Calculations on CrBe₃₁C₁₆ (space group I4̄3m) with HSE06 yield a calculated band-gap energy of 0.00 eV.
Calculations on Sc₂Ni₂In (space group P4/mbm) with r2SCAN yield a calculated band-gap energy of 0.00 eV.
With r²SCAN+rVV10, we obtain for ordered Hg₀.₂₅Cd₀.₇₅ (space group P6₃/mmc) a calculated band-gap energy of 0.00 eV.
With HSE06, we obtain for GdSAt (space group Pmmn) a calculated band-gap energy of 3.12 eV.
Calculations on Ca₉In₂O₁₂ (space group P1) with r2SCAN yield a calculated band-gap energy of 3.60 eV.
With LDA, we obtain for Co₂Pt₅B₂ (space group P3̄m1) a calculated band-gap energy of 0.00 eV.
With HSE06, we obtain for Sc₁₇Mo₃TcO₃₆ (space group P1) a calculated band-gap energy of 1.48 eV.
With r2SCAN, we obtain for Th₃Ta₂N₇ (space group I4/mmm) a calculated band-gap energy of 0.00 eV.
With r2SCAN, we obtain for Cu₄Si₅O₁₂ (space group P4̄2₁c) a calculated band-gap energy of 2.31 eV.
With HSE06, we obtain for Ca4MgS5 (space group R-3m) a calculated band-gap energy of 3.44 eV.
With r²SCAN+rVV10, we obtain for NaTiSiSb (space group P4/nmm) a calculated band-gap energy of 0.00 eV.
Calculations on LiMg₂AlTe₄ (space group I4̄2m) with r²SCAN+rVV10 yield a calculated band-gap energy of 2.91 eV.
Calculations on BeSnN₂ (space group Pna2₁) with HSE06 yield a calculated band-gap energy of 2.57 eV.
Calculations on GeOF₂ (space group Pnma) with HSE06 yield a calculated band-gap energy of 5.29 eV.
With DD-RSH-CAM with spin-orbit coupling, we obtain for SrLaAlTiO₆ (space group F4̄3m) a calculated band-gap energy of 5.60 eV.
Calculations on Na₂HgTe (space group Fm3̄m) (start: r²SCAN) with GW (G0W0@r²SCAN) yield a calculated band-gap energy of 1.70 eV.